Simulation summary

MS-B86bl predicts that La substituting for Ba in BaMgAu2Al2 (P-3m1) (1 in 9) (remark: doubtful: it includes the strain energy of another functional's geometry) has a substitution energy of -0.16 eV.

MS-B86bl gives TaTi4Nb4 (Fmm2) (remark: doubtful: it includes the strain energy of another functional's geometry) a formation energy referenced to the Fmmm phases of Ta5Nb4 and Ti5Nb4 of 11.25 meV atom⁻¹.

WC gives the (010) Rb2PdO2 surface (Cmc21) (22.3-Å-thick slab) an IP of 1.35 eV.

optPBE-vdW gives a neutral I-on-Cu antisite defect in a sheet of cuprous iodide (36-atom simulation cell, I-rich chemical potentials) (remark: doubtful: it includes the strain energy of another functional's geometry) an energy of formation of -0.42 eV.

When undoped ZrSe2 (1T, P-3m1) is measured, the band gap is 1.1 eV. r²SCAN+D3(BJ)-ATM predicts that I replacing Se (site 2 of 2) in zirconium(IV) selenide (P63/mmc) (1-in-24 replacement) has a calculated widest band gap in the vicinity of the Fermi level of 0.327 eV and a calculated gap between the highest occupied and lowest unoccupied levels of 0.000 eV.

v2-sregTM gives a (001)-oriented film of Ti3Ni (~8 Å thick, outermost Ni replaced by Pt) a net magnetic moment μ of 0.16 Bohr magnetons per atom.

r²SCAN gives CrFe2Ni9 (P4/mmm) a N(E) within ~0.4 eV of EF of 0.736 states/eV per atom, a spin polarization around the Fermi energy of -4.45 % and a highest spin moment of any atom of 3.213 Bohr magnetons.

r²SCAN gives a neutral Al vacancy in FeAl (Imma) (36-atom cell) a N(E) within ~0.4 eV of EF of 0.607 states/eV per atom, a spin polarization around the Fermi energy of -50.20 %, a net spin magnetic moment per cell of 38.91 Bohr magnetons and a highest spin moment of any atom of 2.542 Bohr magnetons.

r²SCAN+D3(BJ)-ATM gives a sheet of Te2As2S (P-1) (2 layers) a calculated direct gap Eg,dir of 0.491 eV.

GGA-PBEsol predicts that the (110) Rh4CoGa5 surface (P4/mmm) (6.3-Å-thick slab) has a net magnetic moment μ of 0.02 Bohr magnetons per atom.

r²SCAN gives AgMnSe2 (P-3m1) a cell parameter a of 3.818 Å, a unit cell dimension c of 6.432 Å, a density of 6.558 g/cm3, a mean distance to the closest neighbouring atom of 2.682 Å and a minimum distance between any two atoms of 2.631 Å.

HSE predicts that a (110)-oriented film of MnPt2Al (thickness t ≈ 12 Å) (remark: not the ground state) has a N(E) within ~0.2 eV of EF of 0.305 states/eV per atom, a spin polarization around the Fermi energy of -9.20 % and a highest spin moment of any atom of 4.558 Bohr magnetons.

SevenNet-0 (machine-learned potential) predicts that F substituting for O in Ba2ZrRuO6 (I4/mmm) (1 in 18) has a substitution energy of -0.87 eV.

DFT-LDA predicts that the (10-10) surface of YCu3Ga2 (P63/mmc) (7.1 Å film) has an electron work function of 4.23 eV.

r²SCAN gives a neutral vacancy on the S sublattice (site 5 of 5) in MgZn5S5Se (Pm) (24-atom supercell, referenced to the pure elements) an energy of formation of 4.14 eV.

MS-B86bl gives the (11-20) Na3SmBr6 surface (R-3) (3.7-Å-thick slab) an electron affinity (EA) of 5.70 eV.

r²SCAN+SOC gives MgPd8 (I4/mmm) an atomic volume of 15.0 Å³/atom.

GGA-PBEsol gives W2Pt2AgAu (Imma) an E_f of -0.14 eV/atom.

MACE-MPA-0 (machine-learned potential) gives Ca3ZnAl3Ge2 (P-62m) a lowest Γ-point phonon frequency excluding acoustic modes (imaginary reported as negative) of 93.20 cm⁻¹.

MACE-MPA-0 (machine-learned potential) predicts that RhPt2Zn (R-3m) (remark: without LO-TO splitting) has a highest optical phonon frequency at Γ of 216 cm⁻¹.

GGA-PBEsol gives Hg replacing B (site 4 of 4) in B3Si (C2/m) (1-in-48 replacement) a substitution energy of 5.61 eV.

HSE predicts that Al substituting for Sn (next to 3 Ge and 1 Si) in Sn2Ge7Si3 (Cm) (1 in 6) has a calculated gap between the highest occupied and lowest unoccupied levels of 0.000 eV.

GGA-PBEsol predicts that Ge replacing In (next to 3 Cu, 6 In and 2 Ni) in NiCuIn3 (P3m1) (1-in-18 replacement) (remark: doubtful) has a N(E) within ~0.4 eV of EF of 0.284 states/eV per atom.

PBEsol+D3(BJ) predicts that CaAu2SiSe4 (I222) has an E_f of -0.57 eV/atom.